{"formula": "ordered Hf0.5Zr0.5Cu", "sg": "P4mm, no. 99", "xc": "LAK", "formation energy from the elements [eV/atom]": -0.12}
{"formula": "Bi2InS4Tl", "sg": "R-3m, no. 166", "case": "superlattice, 1/1 stacking", "xc": "AM05", "formation energy from the elements [eV/atom]": -0.47}
{"formula": "GePt4Si3Ti4", "sg": "I-42m, no. 121", "xc": "PBEsol", "formation energy from the elements [eV/atom]": -0.97}
{"formula": "chalcopyrite GeMgSb2", "xc": "r2SCAN", "formation energy from the elements [eV/atom]": -0.14}
{"formula": "BCuS2", "sg": "I-42d, no. 122", "xc": "r2SCAN", "remark": "doubtful: it includes the strain energy of another functional's geometry", "formation energy from the elements [eV/atom]": -0.46}
{"formula": "AgAl4Si", "sg": "R-3m, no. 166", "xc": "HSE06", "remark": "doubtful: it includes the strain energy of another functional's geometry", "formation energy from the elements [eV/atom]": 0.07}
{"formula": "Ca4PoTe3", "sg": "Pm-3m, no. 221", "xc": "r2SCAN", "formation energy from the elements [eV/atom]": -1.85}
{"formula": "CaWSe4", "sg": "I41/a", "xc": "optB88-vdW", "formation energy from the elements [eV/atom]": -0.79}
{"formula": "GeNb2Si7W2", "sg": "P4mm, no. 99", "xc": "PBEsol", "formation energy from the elements [eV/atom]": -0.46}
{"formula": "Mo2Si6W", "sg": "C222, no. 21", "xc": "PBEsol", "formation energy from the elements [eV/atom]": -0.51}
{"formula": "AgPd", "sg": "Fd-3m, no. 227", "xc": "MACE-MPA-0 (machine-learned potential)", "formation energy from the elements [eV/atom]": -0.05}
{"formula": "CdCs2F6Zn", "sg": "Fm-3m, no. 225", "xc": "AM05", "formation energy from the elements [eV/atom]": -2.54}
{"formula": "ordered LaTe0.5S0.5", "sg": "R3m, no. 160", "xc": "PBEsol", "formation energy from the elements [eV/atom]": -1.90}
{"formula": "Ge7Mo2SiW2", "sg": "I4mm, no. 107", "xc": "r2SCAN", "formation energy from the elements [eV/atom]": -0.02}
{"formula": "CuS2Sc", "sg": "P3m1, no. 156", "xc": "SOGGA", "remark": "doubtful: it includes the strain energy of another functional's geometry", "formation energy from the elements [eV/atom]": -1.31}
{"formula": "Cs8AsPI2", "sg": "C2/m", "xc": "LAK", "remark": "doubtful: it includes the strain energy of another functional's geometry", "formation energy from the elements [eV/atom]": -0.84}